Crystal  Space group  System  Functional  Remark  Result
rhombohedral MoTiC  R3m  -  WC  -  N(E) within ~0.4 eV of E_F 0.745 states/eV per atom
trigonal Al₃InPAs₃ (11-20) surface  P3m1  6.1 Å thick film  DFT-LDA  -  E_vac − E_VBM 5.5 eV
trigonal VHf₂N₃  P-3m1  neutral Hf(V) center, supercell size: 24 atoms  LAK  doubtful  N(E) within ~0.4 eV of E_F 0.384 states/eV per atom
CdO  P63/mmc  (0001) surface, 9.5 Å film  DFT-LDA  -  E_vac − E_VBM 5.7 eV
hexagonal Ni₂Rh₃Hf₃B  P-62m  -  SG4  -  N(E) within ~0.4 eV of E_F 0.449 states/eV per atom
monoclinic Zr₃Sr₂O₈  C2/m  -  r2SCAN meta-GGA  -  theoretical E_g 4.4 eV
tetragonal SnGa₂MgAs₄  I-42m  -  GGA-PBEsol  -  theoretical largest gap near E_F 0.306 eV; theoretical energy gap between occupied and unoccupied states 0.306 eV
hexagonal Al₂Pd₃Y  P6₃/mmc  neutral Cᵢ center, supercell size: 36 atoms  HSE06 hybrid DFT  -  N(E) within ~0.4 eV of E_F 0.349 states/eV per atom
CoNiCu4  Cm  -  r2SCAN meta-GGA  -  frequency of the lowest Γ-point optical mode (negative values denote imaginary frequencies) 85.45 1/cm
monoclinic InPdPt  C2/m  neutral V(Pt) center (next to 6 In, 4 Pd and 2 Pt), 36-atom host supercell, chemical potentials taken from the elemental phases  HSE06 hybrid DFT  doubtful: it includes the strain energy of another functional's geometry  ΔE_f 1.5 eV
trigonal Zr₃HfSb₂P₂  P3m1  -  PET-OMat-S (machine-learned potential)  -  frequency of the lowest Γ-point optical mode (negative values denote imaginary frequencies) 83.34 1/cm
tetragonal GaRh₂CaSi (100) surface  I4mm  8.2 Å thick film  r2SCAN+D3(BJ)  -  surface energy σ 2.0 J/m2
double perovskite NaCs₂SbCl₆  Fm-3m  neutral V(Sb) center, 40-atom host supercell, chemical potentials taken from the elemental phases  r2SCAN+D3(BJ)-ATM  -  ΔE_f 5.4 eV
monoclinic SbP₅  P2₁/m  -  SevenNet-l3i5 (machine-learned potential)  without LO-TO splitting  maximum zone-center phonon frequency (no LO-TO splitting) 441 1/cm
CrTi2MoN4  P3m1  W substituting for Cr, 1 in 4  PET-OMat-S (machine-learned potential)  -  ΔE_sub -0.2 eV
monoclinic Mo₂S₂SeTe  C2/m  atomically thin sheet, number of layers: 2  r2SCAN+rVV10  -  reciprocal of the direction-averaged inverse hole effective mass 2.335 m_0